{"formula": "NiTiTe4", "sg": "P4/nbm", "xc": "r2SCAN+rVV10", "formation energy from the elements [eV atom⁻¹]": -0.27}